Computed values

Q: What does transition-state theory on HSE06-D3(BJ)//r2SCAN+rVV10 give for the reaction O-SiH(OH)2* + H2O → O-Si(OH)3* + H2 (co-reactant's ligand exchange; following O-H* + SiH(NMe2)3 → O-SiH(NMe2)2* + HNMe2 and then O-SiH(NMe2)2* + H2O → O-SiH(NMe2)(OH)* + HNMe2 and then O-SiH(NMe2)(OH)* + H2O → O-SiH(OH)2* + HNMe2; the grafted Si is bonded to one O of the surface) on hydroxylated α-cristobalite SiO2(101) (single silanols, 4.9 OH/nm²) (simulation box cross-sectional area: 1.63 nm2) (remark: r2SCAN+rVV10 missed its lab check on barriers; a higher saddle may lie on the way)?
A: The log10 of the rate constant of crossing the barrier in s⁻¹ (from the adsorbed state, 300 °C) is -2.4 and the log10 of the rate constant of crossing the barrier in s⁻¹ (from the adsorbed state, 400 °C) is -0.2.